First-principles data

Q: What does r²SCAN+rVV10 give for VMo3Se4Te4 (space group Pm)?
A: The formation enthalpy is -0.52 eV/atom.

Task: estimate the HISS result for CaSn2S3 (space group P-3m1).
Answer: elastic modulus C13 45.01 GPa, elastic modulus C33 98.94 GPa, elastic modulus C44 47.95 GPa, Poisson's ratio νH in the Hill approximation 0.257, longitudinal wave velocity of the polycrystalline aggregate 5.078 km/s and transverse sound velocity vt of the polycrystalline aggregate 2.903 km/s

Task: estimate the WC result for Al5Ru (space group P-3m1).
Answer: average volume per atom 15.5 Å³ per atom

Task: estimate the HSE result for Zr2FeAl3 (space group P63/mmc) (remark: not the ground state; doubtful).
Answer: magnetic moment 0.58 μB/atom

Q: What does HSE give for TaCa2O4 (space group I4/mmm)?
A: The density of states N(E) averaged over approximately EF ± 0.2 eV is 0.275 states/eV per atom.

Task: estimate the PET-OMat-S (machine-learned potential) result for Zn3MnS2Te2 (space group R-3m).
Answer: formation enthalpy -0.30 eV/atom

Task: estimate the TM result for Mg2Zn2S3Te (space group Pmmm).
Answer: average volume per atom 18.5 Å³ per atom

Q: What does HISS give for ZrCo5Al2 (space group R-3m) (remark: doubtful: the run may have ended in a false, metastable or unconverged electronic or spin state)?
A: The density of states N(E) averaged over approximately EF ± 0.2 eV is 0.293 states/eV per atom, the spin polarisation in the vicinity of the Fermi level is 1.92 % and the highest spin magnetic moment among all atomic sites is 1.944 Bohr magnetons.

Task: estimate the GGA-PBEsol result for ordered Ta0.5Nb0.5N (space group P-3m1) (-0.75% biaxial strain parallel to (11-20)).
Answer: density of states N(E) averaged over approximately EF ± 0.2 eV 0.277 states/eV per atom, average Fermi velocity 4.425 10⁵ m/s, E_strained − E_unstrained 2.535 meV/atom and mean in-plane normal stress in the tension-positive convention -4.842 GPa

Task: estimate the r²SCAN+D3(BJ) result for P2TeSeS (space group C2/m).
Answer: effective mass of electrons 0.31 m0

Q: What does r²SCAN+D3(BJ) give for ordered VReSe2.5Te1.5 (space group P3m1) (remark: doubtful)?
A: The magnetic moment is 0.30 μB/atom.

Q: What does GGA-PBEsol give for ordered LaTa0.5Nb0.5O4 (space group P-1) (at the lattice parameters of Lu2TaNbO8)?
A: The harmonic mean of the directional hole effective masses is 1.151 m0.

Task: estimate the SCAN+rVV10 result for DyPo (space group R-3m).
Answer: magnetic moment 0.00 μB/atom

Task: estimate the SCAN+rVV10 result for Ga3ZnNi4La2 (space group P-4m2).
Answer: calculated electronic band gap 0.00 eV

Q: What does HSE give for CaCu4P2 (space group P42/mnm)?
A: The density of states N(E) averaged over approximately EF ± 0.4 eV is 0.107 states/eV per atom.

Task: estimate the GGA-PBEsol result for PtCoMnMg (space group P-43m).
Answer: density of states N(E) averaged over approximately EF ± 0.4 eV 0.738 states/eV per atom and energy per atom referenced to the F-43m atomic arrangement 1.797 meV/atom

Task: estimate the LAK result for GaPO4 (space group P6222) (remark: doubtful).
Answer: harmonic mean of the directional hole effective masses 3.373 m0

Task: estimate the GGA-PBEsol result for AgCNSe (space group Pnnm) (-1.2% biaxial strain parallel to (010)).
Answer: harmonic mean of the directional hole effective masses 0.598 m0, E_strained − E_unstrained 0.855 meV/atom and mean in-plane normal stress in the tension-positive convention -0.433 GPa

Q: What does GGA-PBEsol give for ordered Ti1.5Hf1.5V (space group Immm)?
A: The formation enthalpy is 0.16 eV/atom.

Q: What does r²SCAN give for Pb7S5Se2 (space group R-3m) (remark: doubtful)?
A: The effective mass of electrons is 0.17 m0.

Task: estimate the MACE-MPA-0 (machine-learned potential) result for AuCsS2 (space group Cmcm) (remark: without LO-TO splitting).
Answer: highest-frequency Γ mode without LO–TO splitting 298 1/cm

Q: What does rVV10 give for CrSeBr (space group C2/m)?
A: The formation enthalpy is -0.75 eV/atom.

Q: What does MACE-MPA-0 (machine-learned potential) give for TaBiCa2O6 (space group Fm-3m)?
A: The lowest optical-branch frequency at the BZ center (negative for an imaginary mode) is -249.8 1/cm.

Q: What does PBEsol+D3(BJ) give for C14H8N2 (space group P21) (remark: doubtful: this method may have relaxed the cell to another structure than the given one)?
A: The effective mass of electrons is 2.36 m0.